Simulation summary

Task: estimate the GGA-PBEsol result for ordered Mg0.5Zn0.5Se [R3m] (biaxially strained by +0.8% in the (10-10) plane).
Answer: hole conductivity effective mass (directional harmonic mean) 0.340 m₀, energy relative to the unstrained structure 0.860 meV per atom and average in-plane stress (tensile positive) 0.709 GPa

Q: What does r²SCAN give for HfTi2PdNi3P4 [Pm]?
A: The a-axis lattice constant is 6.152 Å, the length of lattice vector b is 3.623 Å, the c-axis length is 6.987 Å, the density is 7.258 g/cm^3, the mean NN distance is 2.339 Å and the cell angle beta (conventional cell) is 90.14 deg.

Task: estimate the HSE result for ZnCd4S4Se [P1] (-0.5% uniaxial strain along [010]).
Answer: V/N 24.9 Å3/atom

Q: What does PET-OMAD-S (machine-learned potential) give for Nb6Re [R-3]?
A: The lowest zone-center optical phonon frequency (negative if imaginary) is 115.3 cm^-1.

Task: estimate the PBEsol+U+D3(BJ) result for Cs2NaScCl6 double perovskite [Fm-3m] (on the lattice of Cs2NaTbCl6).
Answer: ν (Hill average) 0.225, polycrystalline longitudinal sound velocity 3.162 km/s, transverse acoustic velocity v_T in polycrystalline form 1.884 km/s and Debye temperature from elastic wave velocities 202.1 K

Q: What does GGA-PBEsol give for NaCrF6 [Fm-3m] (remark: doubtful: the average over energy may be far from the value at the Fermi level itself, and can even change the other way)?
A: The density of states within about 0.2 eV of the Fermi energy is 0.972 states/eV per atom.

Task: estimate the PET-OMat-S (machine-learned potential) result for Lu4Sb3Se [Pmm2].
Answer: formation energy -1.12 eV per atom

Q: What does SevenNet-l3i5+D3(BJ) (machine-learned potential) give for CsNiIrCl6 [P312]?
A: The modulus of rigidity (Hill average) is 8.97 GPa, the Young's modulus E in the Hill approximation is 23.93 GPa, the C11 is 44.87 GPa, the C12 is 17.52 GPa, the C13 is 16.19 GPa and the C33 is 30.98 GPa.

Task: estimate the mBEEF result for CaAl2Te4 [P-42m].
Answer: V/N 37.6 Å3/atom

Task: estimate the rVV10 result for C4H4N6S5 [P21/c].
Answer: hole conductivity effective mass (directional harmonic mean) 1.787 m₀, modulus of rigidity (Hill average) 14.12 GPa, Young's modulus E in the Hill approximation 35.19 GPa and ν (Hill average) 0.246

Task: estimate the r²SCAN result for SrCaTeO5 [Cm].
Answer: calculated VBM–CBM gap 2.65 eV

Task: estimate the r²SCAN result for ordered Ba0.75Sr0.25PdTe [C2] (biaxially strained by +0.75% in the (010) plane).
Answer: a-axis lattice constant 6.582 Å, length of lattice vector b 16.23 Å, c-axis length 6.583 Å, density 6.782 g/cm^3, mean NN distance 2.970 Å and shortest Te–X distance (X in the first shell) 2.687 Å